Calculations on aniline adsorbed on fluorinated α-Al2O3(0001), with 5.1 terminal F and 5.1 bridging F per nm² (adsorbed as the whole molecule, 0.73 per square nanometre) with r2SCAN+rVV10 yield a minimum N-Al distance between adsorbate N and surface Al of 1.99 Å, a shortest donor-H-to-acceptor distance in N-H···F hydrogen bonds from the adsorbate of 1.92 Å, a largest Δr(C–N) upon adsorption of 0.089 Å, a largest Δr(N–H) upon adsorption of 0.015 Å and a largest change in d(C–C) from the free to the adsorbed molecule of -0.011 Å.